Simulation summary

We ran DFT-r2SCAN on near-interfacial V_O defect with one F atom added, a-Hf0.5Zr0.5O2 on a-SiO2 (0.3 Å into the a-Hf0.5Zr0.5O2 from interface 1) (remark: one site in one model; includes a wider rearrangement of the stack; its depth differs with its charge; not checked against measurements) and found that its energy to release F to an interstitial site 4.8 Å into amorphous SiO2, Fermi level at the CBM of amorphous Hf0.5Zr0.5O2 is 2.04 eV.